DFT results

## electron-attachment-induced cleavage of vapor-phase MoCl2Br into neutral MoClBr and the atomic chlorine anion
B2GP-PLYP-D3(BJ)//ωB97X-D3(BJ) results
remark: not checked against measurements
0 K thermochemical threshold energy: 0.48 eV

## the gas-phase ion-pair formation e⁻ + InCl2(PH3) → InCl2⁻ + PH3⁺ + e⁻
ωB97M-V//ωB97X-D3(BJ) results
remark: not checked against measurements
0 K thermochemical threshold energy: 6.96 eV

## gas-phase dissociative ionization e⁻ + Mo(PMe3) → Mo⁺ + PMe3 + 2 e⁻
B2GP-PLYP-D3(BJ)//ωB97X-D3(BJ) results
remark: not checked against measurements; a ground state's spin is unsure
0 K thermochemical threshold energy: 7.51 eV

## gas-phase dissociative electron attachment e⁻ + SnMe3(dmae) → SnMe2(dmae) + CH3⁻, dmae: 2-dimethylaminoethoxo
PBE0-D3(BJ)//ωB97X-D3(BJ) results
remark: not checked against measurements
0 K thermochemical threshold energy: 2.75 eV

## gas-phase dissociative electron attachment e⁻ + SiH3(dmae) → SiH2(dmae) + H⁻, dmae: 2-dimethylaminoethoxo
r2SCAN-D4//ωB97X-D3(BJ) results
remark: not checked against measurements
0 K thermochemical threshold energy: 2.92 eV

## the gas-phase ion-pair formation e⁻ + AlF2Cl → AlF2⁺ + Cl⁻ + e⁻
ωB97M-V//ωB97X-D3(BJ) results
remark: not checked against measurements
0 K thermochemical threshold energy: 10.03 eV

## the gas-phase ion-pair formation e⁻ + BH(OiPr) → B(OiPr)⁺ + H⁻ + e⁻
CCSD(T)//ωB97X-D3(BJ) results
remark: not checked against measurements
0 K thermochemical threshold energy: 10.21 eV

## ionizing collision of an electron with a free MoBr2(CO)4 molecule producing MoBr(CO)4 + Br⁺ + 2e
PBE0-D3(BJ)//ωB97X-D3(BJ) results
remark: not checked against measurements
0 K thermochemical threshold energy: 14.29 eV

## gas-phase dissociative electron attachment e⁻ + SnMeCl3 → SnCl3⁻ + CH3
CCSD(T)//ωB97X-D3(BJ) results
remark: not checked against measurements
0 K thermochemical threshold energy: -1.17 eV

## gas-phase dissociative electron attachment e⁻ + HiPr-amd → (CH3)2CHNHC(CH3)NC(CH3)2 + H⁻, parent molecule: N,N'-diisopropylacetamidine
ωB97M-V//ωB97X-D3(BJ) results
remark: not checked against measurements
0 K thermochemical threshold energy: 2.95 eV

## gas-phase ion-pair formation e⁻ + AlF3(py) → AlF3⁻ + pyridine⁺ + e⁻, py: pyridine
PBE0-D3(BJ)//ωB97X-D3(BJ) results
remark: not checked against measurements
0 K thermochemical threshold energy: 9.74 eV

## gas-phase dissociative electron attachment e⁻ + CF2=CFCH=CH2 → C2F3 + C2H3⁻, parent molecule: 1,1,2-trifluoro-1,3-butadiene
PBE0-D3(BJ)//ωB97X-D3(BJ) results
remark: not checked against measurements
0 K thermochemical threshold energy: 4.74 eV

## electron-attachment-induced cleavage of vapor-phase GeF3Cl into neutral GeF3 and the atomic chlorine anion
ωB97M-V//ωB97X-D3(BJ) results
remark: not checked against measurements
0 K thermochemical threshold energy: 0.37 eV

## the gas-phase dissociative ionization e⁻ + MoBr2(CO)3 → MoBr(CO)3⁺ + Br + 2 e⁻
B2GP-PLYP-D3(BJ)//ωB97X-D3(BJ) results
remark: not checked against measurements; a ground state's spin is unsure
0 K thermochemical threshold energy: 11.07 eV

## gas-phase dissociative electron attachment e⁻ + HfCl3(NHMe) → HfCl3 + NHMe⁻
B2GP-PLYP-D3(BJ)//ωB97X-D3(BJ) results
remark: not checked against measurements
0 K thermochemical threshold energy: 4.13 eV

## the gas-phase dissociative electron attachment e⁻ + MoO(NMe2) → Mo(NMe2) + O⁻
CCSD(T)//ωB97X-D3(BJ) results
remark: not checked against measurements; some of this molecule's thresholds have a large triples correction
0 K thermochemical threshold energy: 5.44 eV

## CF3⁺ + CF2CN + 2e⁻ fragmentation channel of gas-phase C2F5CN under electron impact, parent molecule: pentafluoropropionitrile
ωB97M-V//ωB97X-D3(BJ) results
0 K thermochemical threshold energy: 12.65 eV

## polar dissociation of an isolated Si(O)H2 molecule by electron impact to isomerized Si(O)H⁺ and H⁻
B2GP-PLYP-D3(BJ)//ωB97X-D3(BJ) results
remark: not checked against measurements
0 K thermochemical threshold energy: 9.23 eV

## gas-phase dissociative electron attachment e⁻ + Hacac → CH3CCHC(O)CH3⁻ + OH, parent molecule: acetylacetone (enol)
ωB97M-V//ωB97X-D3(BJ) results
remark: not checked against measurements
0 K thermochemical threshold energy: 3.68 eV

## gas-phase ion-pair formation e⁻ + CoH(chd) → Co(chd)⁺ + H⁻ + e⁻, chd: 1,3-cyclohexadiene
ωB97M-V//ωB97X-D3(BJ) results
remark: not checked against measurements
0 K thermochemical threshold energy: 8.02 eV

## gas-phase ion-pair formation e⁻ + TiCl3(StBu) → TiCl2(StBu)⁺ + Cl⁻ + e⁻
r2SCAN-D4//ωB97X-D3(BJ) results
remark: not checked against measurements
0 K thermochemical threshold energy: 7.86 eV

## ionizing collision of an electron with a free GeF3Cl molecule producing GeF2Cl + F⁺ + 2e
B2GP-PLYP-D3(BJ)//ωB97X-D3(BJ) results
remark: not checked against measurements
0 K thermochemical threshold energy: 22.60 eV

## gas-phase dissociative electron attachment e⁻ + Ru(EtCp)Me(CO) → RuMe(CO) + EtCp⁻
B2GP-PLYP-D3(BJ)//ωB97X-D3(BJ) results
remark: not checked against measurements
0 K thermochemical threshold energy: 2.37 eV

## gas-phase dissociative electron attachment e⁻ + V(NMe2) → V + NMe2⁻
r2SCAN-D4//ωB97X-D3(BJ) results
remark: not checked against measurements; a ground state's spin is unsure
0 K thermochemical threshold energy: 3.09 eV

## the gas-phase dissociative ionization e⁻ + SiH2(NMe3) → SiH2⁺ + NMe3 + 2 e⁻
ωB97M-V//ωB97X-D3(BJ) results
remark: not checked against measurements
0 K thermochemical threshold energy: 10.41 eV

## gas-phase dissociative electron attachment e⁻ + HfI(NMe2) → HfI + NMe2⁻
PBE0-D3(BJ)//ωB97X-D3(BJ) results
remark: not checked against measurements
0 K thermochemical threshold energy: 3.74 eV

## the gas-phase ion-pair formation e⁻ + C3F6 → CF2CFCF2⁺ + F⁻ + e⁻, parent molecule: hexafluoropropene
CCSD(T)//ωB97X-D3(BJ) results
remark: not checked against measurements
0 K thermochemical threshold energy: 9.62 eV

## gas-phase ion-pair formation e⁻ + B(OiPr)2 → B(OiPr)⁺ + OiPr⁻ + e⁻
PBE0-D3(BJ)//ωB97X-D3(BJ) results
remark: not checked against measurements
0 K thermochemical threshold energy: 10.57 eV

## gas-phase dissociative ionization e⁻ + RuCp(SiH3)(CO) → RuCp(CO)⁺ + SiH3 + 2 e⁻
B2GP-PLYP-D3(BJ)//ωB97X-D3(BJ) results
remark: not checked against measurements
0 K thermochemical threshold energy: 10.20 eV

## the gas-phase dissociative electron attachment e⁻ + SnMe2F → SnMe2⁻ + F
CCSD(T)//ωB97X-D3(BJ) results
remark: not checked against measurements
0 K thermochemical threshold energy: 3.25 eV

## ionizing collision of an electron with a free TiH2F2 molecule producing TiH2F + F⁺ + 2e
PBE0-D3(BJ)//ωB97X-D3(BJ) results
remark: not checked against measurements
0 K thermochemical threshold energy: 23.40 eV

## gas-phase dissociative ionization e⁻ + IrMeF2 → IrMeF + F⁺ + 2 e⁻
ωB97M-V//ωB97X-D3(BJ) results
remark: not checked against measurements; a ground state's spin is unsure
0 K thermochemical threshold energy: 21.95 eV